formula; symmetry; method; cell volume per atom [Å³/atom]
tetragonal MgHfBi intermetallic; P4/nmm, No. 129; r2SCAN; 24.1